Calculated properties

According to r2SCAN ΔSCF on r2SCAN+rVV10 geometries, a Ta atom (in C8H20N2OTa; bonded to 2 N and O, and to 2 O of the surface) of the adsorbed product of the step O-Ta(NtBu)(NEt2)2* + H2O → O-Ta(NtBu)(NEt2)(OH)* + HNEt2 (earlier: Ta(NtBu)(NEt2)3 binds at O-H and loses NEt2 as HNEt2) on hydroxylated hexagonal La₂O₃(0001) with a surface OH concentration of 10.0 × 10¹⁴ cm⁻² (coverage 0.83 per nm²) (remark: not checked against measurements; one of several forms of this termination; the surface is metastable, as it has a lower form; the product may have lower forms; less sure for a transition metal in a compound) has an initial-state part of the Ta 4f7/2 shift (relative to Ta bonded to 4 N in gaseous Ta(NtBu)(NEt2)3) of -0.11 eV.

According to harmonic transition-state theory on r2SCAN+rVV10//rev-vdW-DF2, Al(CH₃)₂Cl(ad) → Al(CH₃)₂(ad) + Cl(ad) on Al/Rh-terminated RhAl(110) precovered with 15.8 × 10¹⁴ Rh atoms/cm² (1.01 nm² cell) (remark: the same calculation in rev-vdW-DF2 missed its lab check on clean surfaces' barriers; an adsorbed state may be short-lived; it may split as it lands; may be too fast, as any rise to the separated fragments isn't counted) has a log10 of the forward rate coefficient in s⁻¹ at 200 °C of 9.5, a log10 of the forward rate coefficient in s⁻¹ at 300 °C of 10.0 and a log10 of the forward rate coefficient in s⁻¹ at 400 °C of 10.3.

According to r2SCAN on r2SCAN+rVV10 geometries, an O atom (bonded to C, and to Ga of the surface) of intact adsorbed hexafluoroacetylacetone (enol) on clean (110) surface of GaAs (coverage 0.74 per nm²) has an atoms-in-molecules (AIM) charge on O in the ground state of -1.22 e, a Bader charge of O with the core hole (hole charge included) of -0.73 e and an adsorbate Bader electron gain in the core-hole state (overstates charge transfer) of 0.27.

At the r2SCAN+rVV10 level, the reaction O-Ni(iPr-amd)* + H2 → O-NiH* + HiPr-amd (co-reactant's ligand exchange; following O-H* + Ni(iPr-amd)2 → O-Ni(iPr-amd)* + HiPr-amd; the grafted Ni is bonded to one O and one OH of the surface; iPr-amd = N,N'-diisopropylacetamidinato) on hydroxylated α-cristobalite SiO₂(101) with 4.9 single silanols per nm² (1.63 nm² cell) (remark: the reference surface isn't in its lowest form; the reference surface relaxed to a lower form; the surface has already gained unpaired spins) shows a zero-point energy correction to the adsorption energy before reaction of 0.05 eV.

According to HSE06 on r2SCAN geometries, Fd-3m diamond doped to a level of 1.4×10²¹/cm³ by replacing 0.781% of its C with Sb (periodic array of neutral dopants, at the undoped r2SCAN lattice, no spin-orbit coupling) (remark: not checked against measurements) has an EF − EC (rigid-band approximation, undoped host at the same electron concentration) of 0.278 eV and a density of states at the Fermi energy for a rigid-band model of the pristine host with equal electron density of 7.8e+21 per eV per cm³.

According to r2SCAN meta-GGA, vanadium impurity atoms dissolved in hexagonal niobium disilicide (NbSi₂) (#180) (rich limits set by the pure elements or spontaneous vacancies, ignoring other compounds) (remark: this method missed its lab check; this route is in doubt) has an activation energy for Nb-vacancy-mediated diffusion at equilibrium under Nb-rich conditions, referenced to the most stable site of 8.85 eV and a Q (V_Nb mechanism, equilibrium, Si-rich, from the most stable site) of 7.25 eV.

At the HISS level, V_O near the a-Al₂O₃/1L-MoS₂ interface (4.4 Å into the amorphous Al2O3 from interface 1, at a site bonded to 3 Al) (remark: one site in one model; includes a wider rearrangement of the stack; not converged with the cell's size; a lower structure may be missing; the same calculation in HSE06 missed its lab check) shows an effective correlation energy U for defect charge q = +1 of -0.36 eV.

According to r2SCAN+rVV10, 5-atom Mn cluster on clean Si(100), p(2×2) asymmetric-dimer reconstruction (unreacted with the surface) (remark: this method missed its lab check; an atom lies within the surface; may include a change of the surface itself; the flat form isn't level) has an energy of the non-flat (heaped or upright) geometry referenced to the flat-lying geometry of 1.10 eV.

At the optB86b-vdW on r2SCAN geometries level, the Sb interstitial (Sbᵢ) in cubic zirconium carbide (ZrC) (#225) (remark: not checked against measurements; it pushes an atom of C off its site) shows a dissolution energy of Sb, referenced to bulk Sb of 8.23 eV.

At the r2SCAN on HSE06 geometries level, the O-Y pair (Oᵢ–Y_Al) in α-alumina (#167) (charge +2, spin 1, about C1 symmetry, nucleus: Al with 6 O at 1.80 to 2.04 Å, 3.19 Å from the atom with the most spin) (remark: the isotropic part lacks core polarization) shows an isotropic ²⁷Al HFCC of 6.80 MHz and a ²⁷Al anisotropic hyperfine constant b (A∥ = a + 2b) of 2.15 MHz.

According to PBEsol (partly with r2SCAN force constants) + T-matrix and Boltzmann transport, the N interstitial (Nᵢ) in zinc-blende boron phosphide (charge -1, no free-carrier scattering, 1e20 defects/cm³) (remark: the same calculation in r2SCAN missed its lab check on dopants that give free carriers; from a small supercell, whose images affect the defect strongly; rough, as an atom is too loosely held to be harmonic) has an average phonon-defect relaxation rate 1/τ at 1.5 THz, force-constant change only of 0.027 ns⁻¹, an average phonon-defect relaxation rate 1/τ at 2 THz, force-constant change only of 0.099 ns⁻¹, an average phonon-defect relaxation rate 1/τ at 3 THz, force-constant change only of 1.1 ns⁻¹, an average phonon-defect relaxation rate 1/τ at 4 THz, force-constant change only of 52 ns⁻¹, an average phonon-defect relaxation rate 1/τ at 6 THz, force-constant change only of 46 ns⁻¹ and an average phonon-defect relaxation rate 1/τ at 8 THz, force-constant change only of 74 ns⁻¹.

At the HSE06 hybrid DFT level, F on O's site next to a vacancy of Ga in beta-Ga2O3 (C2/m) (on the Ga site with 4 O neighbours at a mean 1.84 Å and the O site with 3 Ga neighbours at a mean 1.91 Å, net spin 1 μB at charge -1 and 0 μB at charge -2, in a metastable form at charge -2) (remark: the host also self-traps holes; from an extrapolated curve; such barriers missed their lab check, and real ones can be far lower) shows a classical hole capture barrier at charge -2 from the configuration coordinate diagram of 0.26 eV.

According to PBEsol ΔSCF on r2SCAN+rVV10 geometries, a Cl atom (bonded to Hf, and to In of the surface) of intact adsorbed HfCl4 on clean (110) surface of In₀.₅Ga₀.₅As (coverage 0.69 per nm²) (remark: not checked against measurements; the alloy is an ordered stand-in) has a Cl 2p3/2 BE shift (reference: Cl attached to Hf in HfCl₄ vapor) of -1.96 eV.

At the transition-state theory on HSE06-D3(BJ)//r2SCAN+rVV10 with a CCSD(T) cluster correction level, the reaction I* + H* → HI(g) (recombinative desorption) at two bonded surface atoms (Ge-I and Ge-H) on otherwise H-terminated Ge(110) (1.36 nm² cell) (remark: r2SCAN+rVV10 missed its lab check on barriers; the products lie above the transition state) shows a common logarithm of the reaction rate constant over the barrier (s⁻¹) at T = 300 °C of -4.7, a common logarithm of the reaction rate constant over the barrier (s⁻¹) at T = 400 °C of -2.0 and a common logarithm of the reaction rate constant over the barrier (s⁻¹) at T = 500 °C of 0.0.

According to HSE06 hybrid DFT, Zn_Se in free-standing monolayer 2H-WSe₂ has a most stable charge state for EF at midgap of 0.00 e, an upper end of the range of stable charges of 1 e and a lower limit of the stable charge-state range of -1 e.

At the HSE06 hybrid DFT level, the H interstitial (Hᵢ) in triclinic Ge₄Se₃S (#2) (an ordered alloy) shows a nearest-neighbour H–Ge distance, charge state +1 of 1.51 Å and a nearest-neighbour H–Ge distance, charge state -1 of 1.75 Å.